First-principles data

1. SiSe2 [P21/c], Be substituting for Si (site 2 of 2), 1 in 8: rVV10 energy of substitution 0.86 eV
2. Mg3S2Se [Cc, no. 9], neutral Mg vacancy (site 3 of 3), 48-atom supercell, referenced to the pure elements: WC (remark: doubtful: it includes the strain energy of another functional's geometry) ΔEf 5.84 eV
3. TlInF3(110) slab [C2/m, no. 12], film thickness 12.5 Å: HSE computed bandgap energy 3.46 eV
4. Hf4InSn [P4/mcc]: r²SCAN lattice parameter a 6.922 angstrom, lattice parameter c 5.556 angstrom, theoretical density 11.82 g cm⁻³, average nearest-neighbor distance ⟨dNN⟩ 2.868 angstrom, shortest interatomic distance 2.778 angstrom
5. MnTe2 [Cmcm, no. 63]: rVV10 density of states within about 0.4 eV of the Fermi energy 0.330 states/eV per atom, maximum site-projected spin moment 3.133 Bohr magnetons [experiment: MnTe2 (pyrite, Pa-3): ordered moment 5 μB (for Mn)]
6. V4Al3(100) slab [I4/mmm, no. 139], film thickness 7.8 Å: HSE computed bandgap energy 0.00 eV
7. Ge5Si(10-11) slab [P-62m, no. 189], 8.8 Å film with H-terminated surfaces: GGA-PBEsol electron affinity (EA) 3.34 eV
8. V9Te8 [P1], Nb substituting for V (site 1 of 9), 1 in 18: GGA-PBEsol energy of substitution -0.14 eV
9. Rh3In [I4/mmm]: N12 density of states within about 0.4 eV of the Fermi energy 1.080 states/eV per atom
10. InAl2N2As [Cm, no. 8], C incorporated on the N sublattice (site 1 of 4), 1 out of 12: r2SCAN+SOC density of states within about 0.4 eV of the Fermi energy 0.060 states/eV per atom
11. InAl4AsSb4 [R3m, no. 160], Mg incorporated on the In sublattice, 1 out of 4: r²SCAN (remark: doubtful: the moment doesn't fit the electron count, so bands are partly filled on this k-mesh) total spin magnetic moment of the cell 0.556 Bohr magnetons, maximum site-projected spin moment 0.072 Bohr magnetons
12. MgZn5S3Se3 [Pm, no. 6]: r²SCAN lattice parameter a 6.827 angstrom, lattice parameter b 3.932 angstrom, lattice parameter c 9.670 angstrom
13. Mg7HgS2Te6 [Pm, no. 6]: HLE16 effective mass of electrons 0.29 m_e
14. Pd5CuSe8 [I-4m2, no. 119], neutral Pd vacancy (6-fold site), 28 atoms/cell: r²SCAN mean outward NN displacement Δr around the defect -0.081 angstrom, maximum atomic displacement in the host lattice 0.220 angstrom
15. stannite Cu2CdGeSe4 [I-42m, no. 121], Rh incorporated on the Cd sublattice, 1 out of 5: GGA-PBEsol energy of substitution 1.59 eV
16. Sr3Mg2 [P4/mbm]: HSE density of states within about 0.4 eV of the Fermi energy 0.883 states/eV per atom
17. RbSnTe2S [P-1, no. 2]: HSE (remark: doubtful: the cells may differ in a second way, such as a distortion that only some of them made, so their differences needn't come from the stated change) computed minimum vertical band gap 1.964 eV
18. Na3Ag3Mn3Te5S [P31m, no. 157], middle dopant–dopant configuration: r2SCANh (remark: not the ground state; doubtful: it includes the strain energy of another functional's geometry) pair interaction energy (negative = attractive) -0.066 eV
19. YZr4N4(001) slab [I4/m, no. 87], film thickness 6.8 Å: r2SCAN+D3(BJ)-ATM density of states within about 0.2 eV of the Fermi energy 0.350 states/eV per atom
20. HgZn4S2Te3 [R3m, no. 160]: Stillinger-Weber (force field) arithmetic mean of the Voigt and Reuss shear moduli 27.94 GPa, Young's modulus (Voigt–Reuss–Hill average) 75.09 GPa, elastic constant C11 134.5 GPa, elastic constant C12 69.60 GPa, elastic constant C13 53.27 GPa, elastic constant C33 108.0 GPa
21. Hf2ZrS4Se2, two-dimensional (2D) nanosheet: r²SCAN electron affinity (EA) 5.05 eV
22. ZrNi2Ga, (110) film, about 8 Å thick, with In for the outermost Ga: HSE03 density of states within about 0.2 eV of the Fermi energy 0.457 states/eV per atom
23. Ga5P3As2 [Cm, no. 8]: GGA-PBEsol (remark: doubtful) effective mass of electrons 0.08 m_e
24. ramsdellite TiO2, Cu incorporated on the Ti sublattice, 1 out of 8: r2SCAN+rVV10 computed energy gap between occupied and unoccupied states 0.465 eV
25. Ga7AlSe5S3 [P3m1, no. 156], Ge incorporated on the Ga sublattice (site 4 of 7), 1 out of 21: r2SCAN+D3(BJ) lattice parameter a 3.700 angstrom, lattice parameter c 31.76 angstrom, ⟨dNN⟩ (dopant site, 4-fold coordination) 2.469 angstrom, relative change in mean atomic volume 0.397 %
26. YNb2O6 [C2/m]: r²SCAN volume 13.6 Å^3/atom
27. TaNb4VN6 [R3, no. 146]: PBEsol+DMFT largest lasting magnetic moment of any d shell in the paramagnetic regime 0.139 Bohr magnetons, highest instantaneous on-site magnetic moment of the d electrons 1.671 Bohr magnetons
28. Ge3O4 [Pbam], (010) surface, 20.9 Å film: r²SCAN computed bandgap energy 1.99 eV
29. Hf2TaAu(110) slab [P4/mmm, no. 123], film thickness 9.5 Å: SG4 density of states within about 0.2 eV of the Fermi energy 0.732 states/eV per atom
30. Y2Rh3PdIn2 [P3m1, no. 156], neutral In on the Pd site, 32-atom supercell, referenced to the pure elements: GGA-PBEsol ΔEf 0.48 eV
31. HfMoN2(100) slab [Pnma, no. 62], film thickness 8.1 Å: r²SCAN (remark: doubtful: the cell's symmetry or starting geometry may have kept it from a lower structure) workfunction 4.47 eV
32. PdSe [P42/mmc], (101) surface, 12.7 Å film: GGA-PBEsol workfunction 5.23 eV